{"compound": "Ge7 Si9", "space_group": "Pm", "system": "Ga replacing Ge, site 1a at 0.63 0 0.63", "method": "DD-RSH-CAM", "(1−/0) thermodynamic transition level above the valence band edge [eV]": 0.02, "(1−/0) thermodynamic transition level below the conduction band edge [eV]": 0.90}